OH-terminated α-cristobalite SiO$_{2}$(101), 4.9 single SiOH/nm², reaction O-H* + PO(OMe)3 → O-PO(OMe)2* + MeOH (first ligand exchange), periodic surface cell, 1.63 nm² by transition-state theory on ωB97M-V//r2SCAN+rVV10 with a CCSD(T) cluster correction (remark: r2SCAN+rVV10 missed its lab check on barriers) -> log10 of the rate of crossing the barrier in s⁻¹ (from the gas at 1 Torr, per free site, 200 °C) -11.5, log10 of the rate of crossing the barrier in s⁻¹ (from the gas at 1 Torr, per free site, 300 °C) -9.8, log10 of the rate of crossing the barrier in s⁻¹ (from the gas at 1 Torr, per free site, 400 °C) -8.5, log10 of the rate constant of crossing the barrier in s⁻¹ (from the adsorbed state, 100 °C) -15.8, log10 of the rate constant of crossing the barrier in s⁻¹ (from the adsorbed state, 200 °C) -10.1, log10 of the rate constant of crossing the barrier in s⁻¹ (from the adsorbed state, 300 °C) -6.3
Si$_{0.5}$Ge$_{0.5}$(100) (2×1) reconstruction with one H on each atom of the dimers, etch step (*Ge)2(*GeH)SiH + HF(g) → (*Ge)2SiHF + *GeH2 (HF breaking the Si-Ge dimer bond), 1.22 nm² cell, Si site starting with one 1.49 Å bond to H and 2.38, 2.39 and 2.44 Å bonds to Ge by transition-state theory on rev-vdW-DF2//r2SCAN+rVV10 (remark: r2SCAN+rVV10 missed its lab check on barriers; one random arrangement of the alloy) -> log10 of the rate of crossing the barrier in s⁻¹ (from the gas at 1 Torr, per free site, 25 °C) -15.4, log10 of the rate of crossing the barrier in s⁻¹ (from the gas at 1 Torr, per free site, 250 °C) -7.3, log10 of the rate of crossing the barrier in s⁻¹ (from the gas at 1 Torr, per free site, 600 °C) -2.9, log10 of the rate constant of crossing the barrier in s⁻¹ (from the adsorbed state, 25 °C) -9.1, log10 of the rate constant of crossing the barrier in s⁻¹ (from the adsorbed state, 250 °C) 0.0
otherwise Cl-saturated Si(001)(2×1), reaction AsH3(g) → AsH2* + H* (dissociative adsorption) at the two atoms of one dimer (bare Si and bare Si), periodic surface cell, 2.36 nm² by transition-state theory on HSE06-D3(BJ)//r2SCAN+rVV10 with a CCSD(T) cluster correction (remark: r2SCAN+rVV10 missed its lab check on barriers) -> log10 of the rate of crossing the barrier in s⁻¹ (from the gas at 1 Torr, per free site, 800 °C) 4.4, log10 of the rate of crossing the barrier in s⁻¹ (from the gas at 1 Torr, per free site, 1000 °C) 4.1, log10 of the rate constant of crossing the barrier in s⁻¹ (from the adsorbed state, 400 °C) 7.8, log10 of the rate constant of crossing the barrier in s⁻¹ (from the adsorbed state, 600 °C) 8.9, log10 of the rate constant of crossing the barrier in s⁻¹ (from the adsorbed state, 800 °C) 9.6, log10 of the rate constant of crossing the barrier in s⁻¹ (from the adsorbed state, 1000 °C) 10.1
H-terminated 4H-SiC(0001), reaction AlCH3(g) + H* → AlH(CH3)* (insertion in a surface bond) at a surface Si atom, periodic surface cell, 0.98 nm² by transition-state theory on RPBE//r2SCAN+rVV10 (remark: not checked against measurements) -> log10 of the rate of crossing the barrier in s⁻¹ (from the gas at 1 Torr, per free site, 1100 °C) -0.4, log10 of the rate of crossing the barrier in s⁻¹ (from the gas at 1 Torr, per free site, 1350 °C) 0.2, log10 of the rate of crossing the barrier in s⁻¹ (from the gas at 1 Torr, per free site, 1600 °C) 0.6